Calculated properties

According to ωB97M-V//r2SCAN+rVV10, 3-hexyne adsorbed on Si(100)-(2×1), with one OH and one H on each dimer, and every OH on the same side of the row (coverage 0.85 per nm², intact) (remark: not checked against measurements; at best metastable, as a reacted form is lower in r2SCAN+rVV10) has an adsorption energy (negative if bound) of -0.62 eV.

According to LAK on r2SCAN geometries, an O atom (bonded to 2 In and 1 Ga; to 3 In and 1 Ga without the defect; 1.84 Å from the defect) at interstitial H (charge +1; as a hydroxyl; nearest metals In at 2.4 Å, Ga at 2.7 Å, In at 2.7 Å, In at 2.8 Å and In at 2.9 Å) in amorphous In-Ga oxide (In:Ga = 3:1) (remark: such values missed their lab check; a learned potential made the glass) has a quadrupole coupling C_Q of ¹⁷O of -3.54 MHz.

According to transition-state theory on rev-vdW-DF2//r2SCAN+rVV10, the reaction [C4H9S]* + MoCp2H2 → H* + [C4H9S]MoH(C5H5)2 (MoCp2H2 = bis(cyclopentadienyl)dihydridomolybdenum) at a full inhibitor layer of butanethiol (bound by BuSH → C4H9S* + ½ H2; 5.9 per nm²) on clean (110) surface of molybdenum (1.54 nm² cell, gas at 10 Pa) (remark: not checked against measurements; a higher saddle may lie on the way; from a constrained structure, not a true saddle; other bonds change too; the top may be a constrained point on the way into the layer; with estimated vibrations) has a log10 of the rate constant of the reaction from the adsorbed state in s⁻¹ (250 °C) of -37.8.

At the r2SCAN-D4//ωB97X-D3(BJ) level, electron-impact ion-pair formation from gas-phase Si(SiH₃)F₃ producing SiF₃⁻ and SiH₃⁺ (remark: not checked against measurements) shows a thermochemical threshold energy at 0 K of 9.46 eV.

At the r2SCAN-D4/SMD//B3LYP-D4 level, In(OH)₂(H₂O)–NHIn(OH)₂(H₂O) + H₃O⁺(aq) (In–N acid hydrolysis, InN cluster model) (3 further explicit waters, etchant at 1 mol/L, hydrolysis) (remark: this method missed its lab check; includes the metal's uptake of water; the metal may hold too few waters; forms with a further bridge, which can be much lower, were left out) shows a Gibbs energy of the reactant complex relative to the separated reactants (25 °C) of -81.3 kJ/mol, a Gibbs energy of the transition state relative to the separated reactants (In-N breaks and 2 H transfers, 25 °C) of -8.9 kJ/mol and a Gibbs energy of the product complex relative to the separated reactants (25 °C) of -74.9 kJ/mol.

According to DFT (PBEsol), oxygen-deficient tetragonal HfO₂ (P42/nmc), 1.56% of O sites vacant with no charge compensation (clamped to the polar phase's (001) plane at -2% biaxial strain, in its own lowest orientation, Hf32O63 cell) (remark: not checked against measurements) has a shortest edge of the pseudocubic cell of 4.916 Å, a middle edge of the pseudocubic cell of 5.122 Å and a longest edge of the pseudocubic cell of 5.183 Å.

According to r2SCAN-D4//ωB97X-D3(BJ), the gas-phase dissociation AlMe2I → AlMe2 + I (remark: not checked against measurements) has a bond dissociation energy at 0 K of 3.70 eV.

At the DFT (r2SCAN) level, an O atom (bonded to 2 In and 1 Zn; to 3 In and 1 Zn without the defect; 2.62 Å from the defect) at an O vacancy (charge 0; the missing O was bonded to 4 In; nearest metals In at 2.1 Å, In at 2.2 Å, In at 2.6 Å, In at 2.7 Å and Zn at 3.3 Å) in amorphous oxide of In and Zn in the atomic ratio 5:1 (remark: such values missed their lab check; a learned potential made the glass; the structure isn't a minimum in HSE06) shows a quadrupole coupling C_Q of ¹⁷O of 3.53 MHz and a field-gradient asymmetry η of 0.52.